Simulation summary

formula, space group, system, method, principal ¹⁴N hyperfine value (smallest in size) [MHz], principal ¹⁴N hyperfine value (middle in size) [MHz], principal ¹⁴N hyperfine value (largest in size) [MHz], core-polarization part of the isotropic ¹⁴N hyperfine coupling [MHz]
BN, F-43m, "C on B's site next to Mg on B's site, charge +1, spin 1/2, about Cs symmetry, nucleus: N with 4 B at 1.55 to 1.57 Å, 2.33 Å from the atom with the most spin", HSE06, 0.71, 0.81, 14.4, -4.40
wurtzite aluminium nitride, -, "O substituting for N complexed with Zn substituting for Al, charge +1, spin 1/2, about Cs symmetry, nucleus: N with 3 Al at 1.86 to 1.90 Å and 1 Zn at 1.92 Å, 3.26 Å from the atom with the most spin, mean of 2 alike", HSE06, -2.11, -2.15, 13.8, -5.24
wurtzite gallium mononitride, P6_3mc, "Pd substituting for Ga, charge -1, spin 1, about Cs symmetry, nucleus: N with 3 Ga at 1.87 to 1.91 Å and 1 Pd at 2.15 Å, 2.15 Å from the atom with the most spin, mean of 2 alike", HSE06, 1.82, 3.38, 9.28, -2.73
β-trisilicon tetranitride, -, "Ge substituting for Si complexed with antisite Si on the N sublattice, charge +2, spin 1/2, on the N site with 3 Si at a mean 1.74 Å, about Cs symmetry, nucleus: N with 3 Si at 1.72 to 1.79 Å, 2.5 Å from the atom with the most spin, mean of 2 alike", HSE06, 8.25, 8.35, 13.8, -1.59